Calculated properties

YZnNiPb<sub>2</sub> intermetallic [I-4m2, tetragonal]; r²SCAN; density ρ 9.398 g/cm^3; mean nearest-neighbour distance 2.785 Å; cell length a 4.307 Å; unit-cell parameter c 11.95 Å; average Pb-site bond length (5 nearest neighbors) 2.696 Å
Ti₃AuN [P6₃/mmc]; PET-OMat-S (machine-learned potential) (remark: without LO-TO splitting); highest phonon wavenumber at q = 0 (without LO–TO splitting) 808 cm^-1
B<sub>2</sub>AsSb [R3m, rhombohedral], +3% strain applied along the [1-100] axis; DFT-LDA; strain-induced change in total energy 10.26 meV per atom; longitudinal stress in uniaxial tension (+) or compression (−) 7.257 GPa
NaBa<sub>2</sub>SbO [P4/mmm, tetragonal]; GGA-PBEsol; single-crystal elastic constant C44 33.23 GPa; polycrystalline Poisson's ratio ν (Hill average) 0.223; longitudinal wave speed c<sub>L</sub> in a polycrystal 4.000 km s⁻¹; shear sound speed (polycrystalline) 2.388 km s⁻¹; elastic-constant Debye temperature T<sub>D</sub> 259.5 K
Rb<sub>5</sub>HBr<sub>3</sub>F [Cm, monoclinic]; r²SCAN; CBM effective mass 0.76 m0
ZnSiO3 [Pm-3m]; HSE; density ρ 5.498 g/cm^3; mean nearest-neighbour distance 1.893 Å; cell length a 3.496 Å; average Zn-site bond length (12 nearest neighbors) 2.472 Å; vs expt.: ZnSiO3 (amorphous): density 3.86 g/cm³ (glass)
Li2TaNbO6 [P1]; r2SCAN+D3(BJ); formation energy from the elements -2.82 eV per atom
magnesium zinc oxide (MgZn<sub>2</sub>O<sub>3</sub>) [P-3m1, trigonal]; PET-MAD-S 1.6 (machine-learned potential); κ<sub>l</sub>,avg (300 K) 8.247 W/(m K); lattice contribution to the thermal conductivity normal to the c axis at 300 K 8.732 W/(m K); κ<sub>L</sub>,c(300 K) 7.275 W/(m K); average lattice thermal conductivity of the isotopically pure crystal at 300 K 8.392 W/(m K)
Mg<sub>4</sub>Zn<sub>2</sub>GeO<sub>8</sub> [I4/mmm, tetragonal]; r2SCAN+D3(BJ)-ATM; maximum zone-centre vibrational frequency of the computational cell 625.1 cm^-1; ΔH<sub>mix</sub> relative to Mg<sub>6</sub>GeO<sub>8</sub> (Fm-3m) and Zn<sub>6</sub>GeO<sub>8</sub> (Fm-3m) -2.675 meV per atom
tantalum nickel germanide (TaNiGe) [P6<sub>3</sub>mc, hexagonal]; GGA-PBEsol; volume 14.1 A^3/atom
CsRbH<sub>2</sub>I<sub>4</sub> [I422, tetragonal]; HSE; calculated minimum direct energy gap 4.713 eV
BaPbW2O6 [Fm-3m]; PET-OMAD-S (machine-learned potential); G<sub>VRH</sub> 63.72 GPa; Young's modulus (Voigt–Reuss–Hill average) 172.9 GPa; maximum zone-centre vibrational frequency of the computational cell 670.8 cm^-1; polycrystalline Poisson's ratio ν (Hill average) 0.357; longitudinal wave speed c<sub>L</sub> in a polycrystal 5.241 km s⁻¹; shear sound speed (polycrystalline) 2.474 km s⁻¹